First-principles data

| Compound | Space group | Case | Method | Remark | Density of electronic states g(E) within roughly 0.4 eV on either side of the Fermi level [states/eV per atom] |
|---|---|---|---|---|---|
| L12 TiAl3 | Pm-3m | In substituting for Al, 1 in 24 | PBEsol | - | 0.564 |
| SrPd3Si | C2/m | Pt_Pd (12-fold site), site fraction 1/18 | rev-vdW-DF2 | - | 0.399 |
| RuCo2PtAl4 | R-3m | neutral Ru_Pt, cell size N_atoms = 32 | LDA | - | 0.330 |
| YRhAuAg | Pmmm | - | HSE06 | doubtful | 0.157 |